compound	symmetry	method	remark	result
Sc5HfNi6	Immm, no. 71	r2SCAN	-	elastic constant (C11) 191 GPa; elastic constant (C12) 88.4 GPa; elastic constant (C13) 89.3 GPa; elastic constant (C22) 187 GPa; elastic constant (C23) 89.8 GPa; elastic constant (C33) 183 GPa
Y3Ni2PdIn3	P-62m, no. 189	r2SCAN	metallic, and in good metals electrons carry most of the heat	bulk over shear modulus 2.72; longitudinal sound speed 4.33 km/s; transverse sound speed 2.15 km/s; mean sound speed 2.41 km/s; Debye temperature 262 K; minimum lattice thermal conductivity 0.64 W/(m K)
argyrodite-type Ag7AsS6	-	r2SCAN	-	bulk over shear modulus 3.44; longitudinal sound speed 3.40 km/s; transverse sound speed 1.55 km/s; mean sound speed 1.75 km/s; Debye temperature 190 K; minimum lattice thermal conductivity 0.48 W/(m K)
Rb3Pm2DyO6	C2/m, no. 12	HSE06	4f levels left out	theoretical least direct gap 5.00 eV
ScMnCu4Ga2	P4/mmm, no. 123	r2SCAN	-	quadrupole coupling size (Mn) 8.79 MHz; highest NQR line (Mn) 2.64 MHz; field gradient Vzz (Cu) 0.24 ×10²¹ V/m²; field gradient's asymmetry (Cu) 0.62; quadrupole coupling size (Cu) 1.29 MHz; highest NQR line (Cu) 0.686 MHz
MgCoRuSn	F-43m	r2SCAN	-	interband ε2 (0.5 eV) 18; interband ε2 (0.75 eV) 27; interband ε2 (1 eV) 28; interband ε2 (1.25 eV) 35; interband ε2 (1.5 eV) 30; interband ε2 (2 eV) 17
ordered InSe0.75S0.25	P63mc, no. 186	r²SCAN with spin–orbit coupling	-	valence spin splitting 5 meV; valence spin splitting coefficient α 0.11 eV Å; conduction spin splitting 0.00 meV; conduction spin splitting coefficient α 0.18 eV Å
SrIrPtGe2	P4/nmm	r2SCAN	-	energy of formation -0.79 eV per atom